Computed values

[DFT-LDA] La2NiMnS6 [Fm-3m] (remark: doubtful: it includes the strain energy of another functional's geometry): E_f = -1.30 eV atom⁻¹